Simulation summary

decomposition of surface-bound cyclo[C(C(C)(CH₃))CCC(CH₂)CHCH] to adsorbed cyclo[C(C(C)(CH₃))CCC(CH)CHCH] and adsorbed H over Ru(0001) by rev-vdW-DF2 → C-H bond length in the transition state (breaking bond) 1.70 angstrom, magnitude of the imaginary vibrational wavenumber at the saddle point, slab kept rigid 840 cm^-1, net Bader charge on the adsorbate in the activated complex -1.27 e, ZPVE correction to the forward barrier height -0.17 eV